Computed values

According to r2SCAN with a full core hole, an O atom (neighbours Zn at 1.83 Å (which has 3 O), In at 2.15 Å (6 O), In at 2.20 Å (6 O)) in amorphous InGaZnO4 of low density (4.75 g/cm³) (defect-free, quenched sample 8, 1 eV broadening, energy scale calibrated to ZnO's measured peak) (remark: such values missed their lab check; a learned potential made the glass) has an onset of the O K-edge absorption (where the cross-section reaches 0.25 Mb) of 530.51 eV, a centroid of the O K-edge absorption (over 528 to 548 eV) of 538.25 eV, a peak energy of the O K-edge absorption (1st of 4 peaks) of 532.6 eV, a peak energy of the O K-edge absorption (2nd of 4 peaks) of 537.5 eV, a peak energy of the O K-edge absorption (3rd of 4 peaks) of 540.9 eV and a peak energy of the O K-edge absorption (4th of 4 peaks) of 546.8 eV.
According to r2SCAN, a Ga atom (bonded to 4 O; 3.96 Å from the defect) at an O vacancy holding two H (charge +2; as one H on metal and a hydroxyl; the missing O was bonded to 2 Ga and 1 Zn; nearest metals Ga at 1.8 Å, Ga at 2.1 Å, Zn at 2.5 Å, Ga at 2.9 Å and Ga at 3.1 Å) in amorphous GaZnO_x (Ga/Zn = 5/1) (remark: such values missed their lab check; a learned potential made the glass) has a quadrupole coupling C_Q of ⁷¹Ga of 10.2 MHz and a field-gradient asymmetry η of 0.46.
At the r2SCAN on HSE06 geometries level, Li_Ga–P_N in gallium(III) nitride (q = +1, S = 1/2, approximately C1 symmetry) (remark: this charge is never the stable one) shows a net spin on all the Ga atoms of 0.12 electrons, a net spin on all the Li atoms of 0.02 electrons, a net spin on all the N atoms of 0.43 electrons and a net spin on all the P atoms of 0.44 electrons.
At the optB88-vdW//rev-vdW-DF2 level, CH2CHCH2* scission to CH2CHCH* + H* on Si-terminated RhSi (011) (MnP structure type, axis convention b < a < c) precovered by 6.3 Cl nm⁻² (surface cell area 1.58 nm²) (remark: not checked against measurements) shows a reaction energy (each species adsorbed separately) of -0.01 eV.